DFT results

Crystal  Functional  Remark  Adatom–Mo bond length (shortest) at the most stable site [Å]  Elevation above the unadsorbed surface's outermost atom at the energetically lowest site [Å]  Atoms-in-molecules (AIM) charge at the lowest-energy site [e]  Absolute Hirshfeld spin moment of the adatom at its most stable site [μ_B]
Mo self-adatom on Mo(110) with 25 at.% Al in the outermost layer  r2SCAN+rVV10  the added element's arrangement is assumed  2.39  1.61  -0.31  0.00